Compound & Symmetry & System & Theory & Remark & Result \\
\hline
gaseous VF & - & - & ωB97M(2)//PBE0-D3(BJ) & - & energy of the broken-symmetry triplet relative to the quintet 52.0 kJ/mol \\
Al$_{0.75}$Sc$_{0.25}$N:Ca,Zr (4.17 and 4.17 cat%, respectively), layered hexagonal structure with the layers fixed flat & - & stress-free, one quasi-random Al32Sc12Zr2Ca2N48 cell & DFT-LDA & not checked against measurements & cell length a 3.424 Å; c 4.258 Å \\
reaction CH3CH(CH3)NC(CH3)(O)NCH(CH3)CH3* → iPr-amd* + O* on Co(0001) & - & iPr-amd: N,N'-diisopropylacetamidinate & optB88-vdW//rev-vdW-DF2 & not checked against measurements & ΔE$_{r}$ (each adsorbed species calculated separately) -1.55 eV \\
monoclinic Hf$_{0.5}$Zr$_{0.5}$O$_{2}$ (P21/c) alloyed with Y and P at 9.38% and 9.38% of the metal sites, respectively & - & stress-free, one quasi-random Hf13Zr13Y3P3O64 cell & DFT (PBEsol) & not checked against measurements; a more distorted form of the stress-free monoclinic phase is lower & smallest of the three pseudocubic lattice parameters 5.122 Å; intermediate pseudocubic lattice constant 5.167 Å; largest of the three pseudocubic cell lengths 5.353 Å \\
reduced-density amorphous InGaZnO$_{4}$ (ρ = 4.75 g cm⁻³) & - & Ga atom (bonded to 4 O; 3.88 Å from the defect) at an O vacancy (charge 0; the missing O was bonded to 1 In, 2 Ga and 1 Zn; nearest metals Ga at 1.6 Å, In at 2.1 Å, Ga at 2.2 Å, Zn at 2.5 Å and Ga at 2.9 Å) & DFT (r2SCAN) & such values missed their lab check; a learned potential made the glass & ⁷¹Ga C_Q 8.7 MHz; quadrupolar asymmetry parameter η$_{Q}$ 0.70 \\
an isolated pair of neutral P and Ir atoms & - & lowest electronic state found, classical scattering by the repulsive part of the potential, by centre-of-mass energy & scalar-relativistic PBE0 & not checked against measurements & cross section for momentum transfer at an energy of 100 eV 3.90 Å²; cross section for momentum transfer at an energy of 300 eV 2.50 Å²; cross section for momentum transfer at an energy of 1000 eV 1.33 Å²; cross section for momentum transfer at an energy of 3000 eV 0.681 Å² \\
Al(CH$_{3}$)$_{2}$Br* → Al(CH$_{3}$)$_{2}$* + Br* on Mo(111) & - & - & harmonic transition-state theory on r2SCAN+rVV10//rev-vdW-DF2 & the same calculation in rev-vdW-DF2 missed its lab check on barriers & decadic logarithm of the forward rate coefficient in s⁻¹ at 200 °C 9.8; decadic logarithm of the forward rate coefficient in s⁻¹ at 300 °C 10.3; decadic logarithm of the forward rate coefficient in s⁻¹ at 400 °C 10.6; log10(k$_{rev}$/s⁻¹) at 300 °C, per site at unit coverages 7.2; common logarithm of the reaction probability per molecule striking the surface from the gas at 300 °C 0.0 \\
reaction IrCp(CO)2* → IrCp(CO)* + CO* on Al/Ir-terminated IrAl(110) & - & - & harmonic transition-state theory on r2SCAN+rVV10//rev-vdW-DF2 & the same calculation in rev-vdW-DF2 missed its lab check on barriers & decadic logarithm of the forward rate coefficient in s⁻¹ at 200 °C 10.3; decadic logarithm of the forward rate coefficient in s⁻¹ at 300 °C 10.7; decadic logarithm of the forward rate coefficient in s⁻¹ at 400 °C 11.0; log10(k$_{rev}$/s⁻¹) at 300 °C, per site at unit coverages 3.9; common logarithm of the reaction probability per molecule striking the surface from the gas at 300 °C 0.0 \\
hydroxyl-terminated MgO(111) with 13.1 bridging OH groups per square nanometer & - & Hf atom (bonded to 4 Cl, and to 3 O of the surface) of intact adsorbed HfCl4, coverage 1.09 per nm² & r2SCAN ΔSCF on r2SCAN+rVV10 geometries & its lab check passed, but had no case like this; its calibration, in a metal, may not carry over; less sure for a transition metal in a compound & Hf 4f7/2 core-electron binding energy (CEBE) from the adsorbate-free substrate's vacuum level on a scale anchored to one measured line 19.86 eV \\
amorphous Si3N4 with 4.3 NH2 and 4.3 NH per nm² & - & reaction N-H* + Ru(EtCp)2 → N-Ru(EtCp)* + EtCpH (Ru(EtCp)2 = bis(ethylcyclopentadienyl)ruthenium) at a full inhibitor layer of CF3COOH (bound by CF3COOH + NH2* → C2O2F3* + NH3; 3.4 per nm²), 1.16 nm² cell, gas at 10 Pa & transition-state theory on rev-vdW-DF2//r2SCAN+rVV10 & not checked against measurements; its edge-sharing tetrahedra may be unusually reactive; one patch of a glass that a learned potential made; the slab has a lower form; with estimated vibrations & lg(r$_{net}$ / s⁻¹) per site, competing pathways excluded, T = 150 °C -42.8; lg(r$_{net}$ / s⁻¹) per site, competing pathways excluded, T = 250 °C -34.9; lg(r$_{net}$ / s⁻¹) per site, competing pathways excluded, T = 350 °C -29.5 \\
a-In–Ga–Zn–O with cation ratio In:Ga:Zn = 1:3:6 & - & O atom (bonded to 1 Ga and 2 Zn; 3.16 Å from the defect) at an O vacancy (charge +2; the missing O was bonded to 1 In and 2 Zn; nearest metals In at 2.3 Å, Zn at 2.6 Å, Zn at 2.9 Å, Zn at 2.9 Å and Zn at 3.1 Å) & LAK on r2SCAN geometries & such values missed their lab check; a learned potential made the glass & ¹⁷O quadrupolar coupling constant C_Q 5.86 MHz \\
H-covered Si(110) surface, apart from the reacting sites & - & reaction P(SiH3)3(g) → P(SiH3)2* + SiH3* (dissociative adsorption) at two bonded surface atoms (bare Si and bare Si), 1.25 nm² cell & HSE06-D3(BJ)//r2SCAN+rVV10 & r2SCAN+rVV10 missed its lab check on barriers & activation barrier relative to the adsorbed state 0.18 eV; ΔE$_{TS}$ with reactants at infinite separation as reference -1.36 eV; activation energy for the back reaction 1.15 eV \\
H on O's site in a stack of orthorhombic Hf0.5Zr0.5O2 between TiN(111) electrodes with 5.6 more O per nm² & - & 8.0 Å from the electrode's outer plane at interface 1, in the orthorhombic Hf0.5Zr0.5O2, at a site bonded to 2 Hf + 1 Zr, 6.3×10¹³ per cm² & DFT (r2SCAN) & one site in one model; the defect moves or rebonds away from this site; includes another atom's leaving its site; the oxide holds a little charge at the Fermi level & defect charge state with E$_{F}$ aligned to the electrode Fermi level -1 e \\
aqueous conversion of [Ru(HO2)(OH)3(H2O)2] (octahedral, triplet, ligand bound by 1 O, protonated at O) to [Ru(HO2)(OH)3(H2O)] (trigonal bipyramidal, singlet, ligand bound by 1 O, protonated at O) & - & balanced by liquid water; ligand, in any protonation state: peroxide & LC-ωPBE-D3(BJ)/SMD//B3LYP-D4 with no outer waters & not checked against measurements & Gibbs energy change under standard-state conditions at 25 °C 6.6 kJ/mol \\
AlCl3 on clean Cu2O(111) & - & molecularly adsorbed at 0.81 per nm² & r2SCAN+rVV10 & not checked against measurements; distant slab atoms move, so it may depend on the cell's size; the surface is metastable, as it has a lower form & adsorption energy with respect to 1/2 Al$_{2}$Cl$_{6}$(g) -2.71 eV \\
V_O near the a-Al$_{2}$O$_{3}$/bixbyite-In$_{2}$O$_{3}$(001) interface & - & 4.8 Å into the bixbyite In2O3 from interface 2, total charge 0, reaction: the O vacancy + H2 → 2 H on its cations & HISS & one path at one site in one model; not checked against measurements & E$_{a}$ (forward) 0.71 eV; barrier height for the reverse reaction 1.73 eV; reaction energy -1.02 eV \\
Li + Ga system (two neutral atoms in free space) & - & lowest electronic state found & scalar-relativistic r2SCAN & - & gap from the lowest to the next electron configuration found with the atoms 2 Å apart 0.23 eV; gap from the lowest to the next electron configuration found with the atoms 2.2 Å apart 0.52 eV \\
reaction Ir(EtCp)(cod)(g) + 9/2 CH3CH(CH3)OH(g) → Ir(s) + 9/2 CH3C(CH3)O(g) + 15/2 C2H4(g) & - & cod: 1,5-cyclooctadiene & rev-vdW-DF2 & this method missed its lab check, putting depositions too far uphill & reaction energy (electronic) 5.57 eV; reaction free energy at 200 °C with each gas at 1 bar -1.02 eV; reaction free energy at 300 °C with each gas at 1 bar -2.23 eV; reaction free energy at 400 °C with each gas at 1 bar -3.43 eV \\
bilayer of WSSe (Se-W-S from the bottom) on WSSe (S-W-Se from the bottom) midway between AbA BaB and AbA CbC stacking & - & sites lettered from the bottom, anions in capitals & rev-vdW-DF2 & not checked against measurements; sensitive to the choice of valence shells & energy relative to AbA BaB stacking 27.62 meV per unit cell; interlayer distance between facing atomic planes 3.371 Å \\
BCl$_{3}$* → BCl$_{2}$* + Cl* on Rh(111) & - & - & harmonic transition-state theory on r2SCAN+rVV10//rev-vdW-DF2 & the same calculation in rev-vdW-DF2 missed its lab check on barriers; the slab's lower magnetic state isn't used & decadic logarithm of the forward rate coefficient in s⁻¹ at 200 °C 12.2; decadic logarithm of the forward rate coefficient in s⁻¹ at 300 °C 12.3; decadic logarithm of the forward rate coefficient in s⁻¹ at 400 °C 12.4; log10(k$_{rev}$/s⁻¹) at 300 °C, per site at unit coverages 4.2; common logarithm of the reaction probability per molecule striking the surface from the gas at 300 °C 0.0 \\
gaseous SiOBr2 & - & name: dibromooxosilicon & ωB97M-V//ωB97X-D3(BJ) & not checked against measurements & electron affinity at the fixed neutral geometry 0.58 eV; EA_ad 1.95 eV; VDE (anion) 3.14 eV \\
amorphous TiO$_{2}$ surface with an OH density of 4.1 nm⁻² & - & acetylacetone (enol) adsorbed, 1.46 nm² cell & transition-state theory on r2SCAN+rVV10 & not checked against measurements; one patch of a glass that a learned potential made & activation energy for molecular desorption from the Arrhenius equation at 250 °C 1.15 eV; log10 of the attempt frequency for molecular desorption in s⁻¹ at 250 °C 18.5; decadic logarithm of the molecular desorption rate constant in s⁻¹ at 150 °C 4.7; decadic logarithm of the molecular desorption rate constant in s⁻¹ at 250 °C 7.4; decadic logarithm of the molecular desorption rate constant in s⁻¹ at 350 °C 9.1; decadic logarithm of the molecular desorption rate constant in s⁻¹ at 450 °C 10.4 \\
SiH-covered Ru(10$\bar{1}$5) & - & 1.35 nm² cell & RPBE//rev-vdW-DF2 & - & adsorbate formation energy averaged over the layer, 0.7 nm⁻², with chemical potentials set by SiH$_{4}$(g) and H$_{2}$(g) -2.06 eV; adsorbate formation energy averaged over the layer, 5.9 nm⁻², with chemical potentials set by SiH$_{4}$(g) and H$_{2}$(g) -1.85 eV; adsorbate formation energy averaged over the layer, 8.9 nm⁻², with chemical potentials set by SiH$_{4}$(g) and H$_{2}$(g) -1.58 eV; adsorbate formation energy averaged over the layer, 10.3 nm⁻², with chemical potentials set by SiH$_{4}$(g) and H$_{2}$(g) -1.52 eV; adsorbate formation energy averaged over the layer, 11.8 nm⁻², with chemical potentials set by SiH$_{4}$(g) and H$_{2}$(g) -1.47 eV; adsorbate formation energy averaged over the layer, 13.3 nm⁻², with chemical potentials set by SiH$_{4}$(g) and H$_{2}$(g) -1.27 eV \\
sinoite (disilicon dinitride oxide) & - & Fe at an interstitial site & r2SCAN with HSE06 band edges & a lower state may be missing; less sure for a partly filled d or f shell; an unsure finite-size correction; the host's gap may be too narrow & (+2/+1) charge transition level above the VBM 2.35 eV; (+2/+1) charge transition level below the CBM 4.26 eV; (−2/−3) charge transition level above the VBM 6.01 eV; (−2/−3) charge transition level below the CBM 0.61 eV \\
quartz (silica) & P3$_{2}$21, #154 & substitutional C on the O site next to substitutional N on the O site, charge +1, atom: Si with 3 O at 1.60 to 1.62 Å and 1 N at 1.89 Å, 1.9 Å from the defect & DFT (r2SCAN) & - & Si Bader charge q (ground state) 3.18 e; Δq$_{Bader}$(Si) relative to the pristine bulk -0.05 e \\
polar Pca2₁ orthorhombic HfO$_{2}$ & - & (101) film at +3% biaxial strain, single domain, axis 1 the long one and 3 along the polarization as counted from fluorite & r2SCAN+rVV10 & not checked against measurements; functionals disagree widely & piezoelectric strain coefficient d$_{33}$,f of a clamped thin film, normal to the film plane -2.37 pm/V \\
Se vacancy with added H near the interface of amorphous HfO2 on monolayer WSe2 & - & 1.6 Å into the monolayer WSe2 from interface 1 & r2SCAN+rVV10 & one site in one model; the same calculation in HSE06 missed its lab check & E$_{t}$ − E$_{V}$ (0/-1, ML WSe$_{2}$) 0.88 eV \\
phosphosilicate glass with one P to eight Si (modelled as Si32P4O74) & - & reaction Si-O + H2O → Si-OH + H-O of one molecule with one Si-O bond, at one 1.65 Å bond picked for a low product, with the attacked Si bonded to 4 O, and the leaving O to 1 P and 1 Si at an angle of 130° to the bond, at the transition state & r2SCAN+rVV10 & the glass is a bond-switching model & net Bader charge of the silicon atom under attack 3.25 e; Bader charge q(O) of the leaving atom -1.50 e; Bader charge of the molecule-derived O -1.46 e; atoms-in-molecules (AIM) net charge of the transferred hydrogen 0.70 e \\
Al$_{5}$Mo & R$\bar{3}$c, #167 & migration of a lattice Al atom into a neighboring V_Al site, 2.79 Å jump with fractional vector -0.66, -0.34, 0, from the 18e Al site to an equivalent one & RPBE & not checked against measurements & migration energy E$_{m}$ 0.45 eV \\
cubic STO & - & substitutional Co on the Ti site, with the pure elements as reservoirs & rev-vdW-DF2 with HSE06 band edges & not checked against measurements & defect formation enthalpy with the Fermi energy at midgap 6.96 eV; equilibrium charge state for a mid-gap Fermi level -1 e \\
gas-phase reaction SiH3CH2CHCH2 → CH3CHCH2 + SiH2 & - & - & optB88-vdW//PBE0-D3(BJ) & the same calculation in ωB97M-V missed its lab check on main-group barriers & one-step enthalpy of activation, 298 K 248.7 kJ/mol \\
SrPdSn3 & I4mm & r2SCAN structure & LAK + Boltzmann transport with a constant mean free path & the same calculation in r2SCAN missed its lab check; a component's sign depends on the scattering that is assumed & ordinary low-field Hall coefficient R$_{H}$ for B ∥ a at 295 K (negative for electrons) -0.093 ×10⁻¹⁰ m³/C; 295 K low-field ordinary Hall coefficient (B along c, electrons negative, holes positive) 4.17 ×10⁻¹⁰ m³/C; direction-averaged ordinary low-field Hall coefficient R$_{H}$ at 295 K (negative for electrons) 1.33 ×10⁻¹⁰ m³/C \\